| compound | case | method | remark | initial-state ΔBE(Ga 1s) vs. the Ga mean in the defect-free film [eV] | Ga 1s BE shift (initial state only, same atom, defective minus pristine) [eV] |
|---|---|---|---|---|---|
| amorphous InGaO_x (In/Ga = 1/2) | Ga atom (bonded to 4 O; to 5 O without the defect; 3.98 Å from the defect) at an O vacancy (charge 0; the missing O was bonded to 1 In and 2 Ga; nearest metals Ga at 1.7 Å, In at 1.8 Å, Ga at 2.4 Å, Ga at 3.4 Å and Ga at 3.4 Å) | r2SCAN meta-GGA | not checked against measurements; a learned potential made the glass; it may ionize in a larger cell; with the core hole its sign may differ | 0.11 | 0.16 |
| amorphous GaZnO_x (Ga/Zn = 5/1) | Ga atom (bonded to 4 O; 3.95 Å from the defect) at interstitial H (charge +1; as a hydroxyl; nearest metals Ga at 2.4 Å, Ga at 2.4 Å, Ga at 2.5 Å, Ga at 2.9 Å and Zn at 3.1 Å) | r2SCAN meta-GGA | not checked against measurements; a learned potential made the glass; without the cell's charged background, about 0.2 eV higher per unit of positive charge; with the core hole its sign may differ | 0.54 | 0.18 |